crystal  system  functional  remark  magnitude of the vacuum-level offset between the two faces [eV]
a free-standing (101) film of 6 cation layers cut from rutile (P42/mnm) GeO2  2×1 cell, with 2 × (O replaced by NH) on each face per 46 Å² cell  PBEsol on r²SCAN+rVV10 geometries  not checked against measurements; sensitive to the arrangement of H  0.00
free-standing (001) slab of tetragonal (P42/nmc) Hf0.5Zr0.5O2 with 6 cation layers  indices based on a 3.6 × 3.6 × 5.2 Å unit cell, layered Hf/Zr ordering, 1 adsorbed HF per face, 26 Å² surface cell  r²SCAN on r²SCAN+rVV10 geometries  not checked against measurements; the film left that phase as it relaxed, and what it became depends on the search; sensitive to the arrangement of H  0.14
free-standing (110) slab of tetragonal (P42/nmc) HfO2 with 6 cation layers  planes indexed using lattice constants 3.6, 3.6, 5.2 Å, after adsorption of 1 NH3 on each face of the 26 Å² cell  LDA on r²SCAN+rVV10 geometries  not checked against measurements; it may have no barrier to the lower form; sensitive to the arrangement of H; only metastable  0.02